{"formula": "Sc-Rh-Ga compound ScRh4Ga3", "sg": "R-3m", "xc": "r²SCAN+SOC", "heat of formation [eV per atom]": -0.9}
{"formula": "In7P6Sb", "sg": "Cm", "xc": "DFT (PBEsol)", "cell volume per atom [Å³ per atom]": 27}
{"formula": "Fe-Mn-Pd-Ni compound Fe6Mn3PdNi2", "sg": "P4/mmm", "xc": "SevenNet-0 (machine-learned potential)", "shear modulus (VRH average) [GPa]": 82.12, "VRH-averaged elastic modulus E [GPa]": 219.7, "stiffness matrix element C11 [GPa]": 380.8, "stiffness matrix element C12 [GPa]": 77.90, "stiffness matrix element C13 [GPa]": 208.4, "stiffness matrix element C33 [GPa]": 285.7}
{"formula": "MgHgGe2As4", "sg": "I-4", "xc": "GAM", "stiffness matrix element C44 [GPa]": 34.43, "VRH Poisson's ratio": 0.251, "aggregate compressional wave velocity VP [km/s]": 3.913, "transverse acoustic velocity vT in polycrystalline form [km/s]": 2.257, "θD from elastic constants [K]": 248.7}
{"formula": "C6H4F8N2O6", "sg": "P-1", "case": "biaxial ε∥ = -0.8%, (100) plane", "xc": "AK13", "calculated direct gap Eg,dir [eV]": 4.653}
{"formula": "Cd2Sn2PSb3", "sg": "C2", "xc": "WC", "remark": "doubtful: it includes the strain energy of another functional's geometry", "heat of formation [eV per atom]": 0.0}
{"formula": "strontium lanthanum tin oxide SrLa2SnO6", "sg": "R3", "case": "R3 configuration, 40% heteroatomic pairs", "xc": "DFT (PBEsol)", "remark": "doubtful: a label or description may not fit the structure that was computed", "relative energy vs. the R3 ordering with 71% heteroatomic pairs [meV/atom]": 7.101}
{"formula": "cesium palladium cadmium bromide Cs2PdCdBr6", "sg": "I4/mmm", "xc": "TASK", "calculated direct gap Eg,dir [eV]": 1.488}
{"formula": "magnesium vanadium oxide MgVO3", "sg": "Cmcm", "case": "under biaxial strain of +2.4% in the (100) plane, other dimensions fixed", "xc": "mBJ", "largest on-site spin moment [μB]": 0.924}
{"formula": "Mg6SnSiNF", "sg": "F-43m", "case": "-2.4% strain along the [111] axis, no transverse cell relaxation", "xc": "DFT (r2SCAN)", "strain energy [meV/atom]": 4.229, "applied uniaxial stress (σ > 0 for tension) [GPa]": -3.567}
{"formula": "C6Cl2N2S4", "sg": "P21/c", "xc": "DFT-LDA", "remark": "doubtful: it includes the strain energy of another functional's geometry", "heat of formation [eV per atom]": 0.1}
{"formula": "Mn-Au-Al compound Mn2Au3Al", "sg": "P4mm", "xc": "mBEEF", "remark": "doubtful: it includes the strain energy of another functional's geometry", "heat of formation [eV per atom]": -0.4}
{"formula": "NaBrF2", "sg": "R-3m", "case": "at 10 GPa", "xc": "PBEsol+D3", "remark": "doubtful", "direction-averaged hole mass mh (harmonic mean) [m_0]": 0.832}
{"formula": "copper aluminum selenide CuAlSe2", "sg": "Pmn21", "xc": "DFT (PBEsol)", "incompressibility [GPa]": 67, "lab value": "CuAlSe2 (chalcopyrite, I-42d): bulk modulus = 84 GPa"}
{"formula": "Ag3P11", "sg": "Cm", "case": "+1% biaxial strain in the (100) plane", "xc": "hybrid DFT (HSE06)", "calculated direct gap Eg,dir [eV]": 1.913, "optical transition energy (median) [eV]": 4.807}
{"formula": "Zr3S5Te", "sg": "P3m1", "xc": "r²SCAN+D3(BJ)", "cell volume per atom [Å³ per atom]": 24}